DFT results

r²SCAN predicts that interstitial N in β-Si3N4 (P63/m) (charge +2, Cs symmetry) has a d(N–N) at the defect of 1.171 Å and a total spin magnetic moment of 1 μ_B.